DFT results

According to LDA, SnGeTe4 [P-3m1] (remark: doubtful) has an average DOS within approximately ±0.2 eV of the Fermi level of 0.728 states/eV per atom.
At the MACE-MPA-0 (machine-learned potential) level, CsGaRe2O6 [P4/mmm] (applied [100]–[001] shear of +1.12%) shows an energy difference ΔE with respect to the unstrained lattice of 0.252 meV per atom and a stress in shear of 0.524 GPa.
At the HSE06@PBE level, WMoO6 [Cmcm] (Cmcm atomic arrangement with 67% mixed pairs) shows a calculated band gap of 1.8 eV.
According to PBE, SrGeMoO6 [P312] (ε_biax = -0.75% in the (11-20) plane) has an average volume per atom of 14 A^3/atom.
According to WC, PbCaHf2O6 [P4/mmm] has a CBM effective mass of 0.63 m₀.
At the r²SCAN+rVV10 level, Rb2CaH2Cl2 [P4/mmm] shows a CBM effective mass of 0.90 m₀.
According to revTPSS, Pb2CGe [Pmn21] has a formation energy from the elements of 1.0 eV/atom.
At the RPBE level, In2Al3P3As2 [R3m] (+2.4% biaxial strain in (0001), no Poisson relaxation) shows an orientationally averaged effective hole mass (harmonic average) of 0.200 m₀, an energy difference ΔE with respect to the unstrained lattice of 13.24 meV per atom and a mean in-plane normal stress in the tension-positive convention of 3.348 GPa.